Within r2SCAN+rVV10, the (112) face of InPb₂I₅ (I4/mcm) is found to have a surface energy of 0.2 J/m².